First-principles data

(001)-oriented calcium zinc phosphate surface [No. 2], O-terminated, with Zn beneath, from the bulk band edges by HSE06 → electron affinity χ 3.14 eV
indium(III) oxide [No. 60], V_In⁰ center, μ_In at the In-rich limit by r2SCAN → E_f (unrelaxed) 10.29 eV, change in total magnetization 1 μ_B
(011̄2)-oriented Pd1 Rh2 Sc4 surface [No. 166], terminated by half a plane of Pd, with 2 Sc beneath by r2SCAN → Pd surface-atom displacement along the outward normal, referenced to the slab center -0.34 angstrom
(110)-oriented Ca1 F8 Li1 U1 surface [No. 82], F-terminated, with F and F beneath, from the bulk band edges by HSE06 → IP 9.81 eV
(100)-oriented D03 Fe₃Ga surface, terminated by half a plane of Fe, with FeGa beneath by r2SCAN → WF 4.19 eV
(112̄)-oriented Cr1 O7 Rb1 V2 surface [No. 13], terminated by half a plane of O, with half a plane of O and O beneath by r2SCAN+U → specific surface energy 0.80 J/m^2
FeTa3S6 [P6322], (10-11) surface, ending in S over Ta, S, S, Ta, S, S, Ta, S and Fe by r2SCAN → WF 4.61 eV
β-lithium phosphate [No. 31] by r2SCAN with HSE06 band edges (remark: only lower bounds) → p-type doping limit above the VBM 0.57 eV, n-type Fermi-level limit below the conduction band edge 1.64 eV
(110)-oriented Hg2 S3 Zn1 surface [No. 36], S-terminated, with HgZnS beneath, from the bulk band edges by HSE06 → electron affinity χ 4.92 eV
(110)-oriented B2 Fe3 surface [No. 127], terminated by half a plane of B, with Fe₂B₂ beneath by r2SCAN → WF 5.31 eV
(011)-oriented Y211 surface [No. 62], Cu-terminated, with 2 O beneath by r2SCAN → specific surface energy 1.07 J/m^2
(101̄2)-oriented C3 Hf2 Zr1 surface [No. 164], C3 Hf2 Zr1-terminated, with C3 Hf2 Zr1 beneath by r2SCAN → C surface-atom displacement along the outward normal, referenced to the slab center -0.01 angstrom, Hf surface-atom displacement along the outward normal, referenced to the slab center -0.10 angstrom, Zr surface-atom displacement along the outward normal, referenced to the slab center -0.06 angstrom
SrCaMgSbAs [Cmc21], O on As's site by r2SCAN+rVV10 with HSE06 band edges → full width at half maximum of the emission band at 300 K for hole capture at charge 0 0.37 eV
hafnium silicon telluride [No. 129] by r2SCAN+rVV10 → E_exf 27.4 meV Å⁻², exfoliation energy per atom 61 meV atom⁻¹, monolayer DOS at EF 0.22 per eV per atom, single-layer work function Φ 4.81 eV, overall nucleus-to-nucleus thickness of the 2D sheet 6.98 angstrom
(010)-oriented Ag5 Ba2 La1 S6 surface [No. 12], Ag5 Ba2 La1 S6-terminated, with Ag5 Ba2 La1 S6 beneath, from the bulk band edges by HSE06 → IP 4.99 eV
Bi6 O20 P4 Sr1 [No. 2], V_O⁰ center, 2i, frac. coords. 0.32 0.91 0.9, μ_O at the O-rich limit by r2SCAN → ΔEf 3.92 eV
H1 In1 O4 Se1 [No. 2], Cl_O center, Wyckoff position 2i (0.35, 0.88, 0.31) by r2SCAN with HSE06 band edges → (+1/0) level relative to the valence band maximum 3.15 eV, donor ionization energy (+1/0) 2.02 eV, acceptor ionization energy (0/-1) 3.21 eV, (0/-1) level's depth below the conduction band minimum 1.95 eV
MgCd4Se5 [I-4], Li on Mg's site by DD-RSH-CAM → (+1/-1) level relative to the valence band maximum 0.65 eV, (+1/-1) level's depth below the conduction band minimum 1.86 eV
WₓRh₁₋ₓO₂ (x = 0.75) [No. 136], disordered solid solution by r2SCAN+U → formation energy from the elements -1.83 eV/atom
Mg1 O10 P2 Ti2 [No. 14], Mgᵢ center by r2SCAN with HSE06 band edges (remark: further charges may be stable) → (+2/+1) level relative to the valence band maximum 3.41 eV, (+2/+1) level's depth below the conduction band minimum 1.66 eV
(101)-oriented Tb1 Zn3 surface [No. 62], Zn-terminated, with Tb beneath by r2SCAN → specific surface energy 1.33 J/m^2
(210)-oriented ordered CdTe₀.₂₅Se₀.₇₅ surface [No. 215], terminated by Se (out of TeSe), with Cd, half a plane of Se and Cd beneath, from the bulk band edges by r2SCAN+rVV10 → electron affinity χ 5.46 eV
rock-salt CdS [Fm-3m], (311) surface, ending in half a plane of S over Cd, from the bulk band edges by HSE06 → IP 6.06 eV [experiment: CdS (phase not stated): ionisation energy 7.26 eV (photothreshold)]
SrCaTi2O6 [Pmc21], (100) surface, ending in SrO over O, from the bulk band edges by HSE06 → electron affinity χ 0.50 eV